Simulation summary

Ta3Nb4C7 (space group R-3m), Ti substituting for Ta (site 2 of 2), 16.7% Ti; r2SCAN; D(E) averaged from about 0.4 eV below to about 0.4 eV above EF: 0.327 states/eV per atom
ordered PtSSe0.6Te0.4 (space group No. 156), neutral Se_Te (site 2 of 2), 45-atom supercell; r2SCAN+D3(BJ)-ATM; D(E) averaged from about 0.4 eV below to about 0.4 eV above EF: 0.230 states/eV per atom
Ge4Si5C3 (space group No. 156), Bi_Ge (site 1 of 4), substituted fraction x = 1/12; PBEsol; D(E) averaged from about 0.4 eV below to about 0.4 eV above EF: 0.148 states/eV per atom
RuCo5Cu2 (space group P-6m2), Au substituting for Cu, 12.5% Au; r2SCAN; D(E) averaged from about 0.4 eV below to about 0.4 eV above EF: 0.795 states/eV per atom; spin polarization ratio near the Fermi energy: -48.25 %; net spin magnetization integrated over the cell: 39.27 μ_B; largest local spin magnetic moment μ_spin: 1.935 μ_B
Au5Cu3Sn8 (space group No. 164), Bi_Sn (site 4 of 4), substituted fraction x = 1/24; HSE06; D(E) averaged from about 0.4 eV below to about 0.4 eV above EF: 0.305 states/eV per atom
W2N (space group No. 194); rMS-RPBEl; D(E) averaged from about 0.4 eV below to about 0.4 eV above EF: 0.536 states/eV per atom
CoPt3Cu3Ni (space group C2); PBEsol (remark: doubtful: it relaxed to a cell whose proportions differ from the given one's by over 8%); D(E) averaged from about 0.4 eV below to about 0.4 eV above EF: 1.015 states/eV per atom; spin polarization ratio near the Fermi energy: -47.09 %; largest local spin magnetic moment μ_spin: 1.836 μ_B; ΔH_mix relative to CoPt3Ni4 (Imm2) and CoPt3Cu4 (Imm2): -1.670 meV per atom
ZrPtGa (space group No. 194), neutral v_Pt, 36-atom supercell; HISS; D(E) averaged from about 0.4 eV below to about 0.4 eV above EF: 0.445 states/eV per atom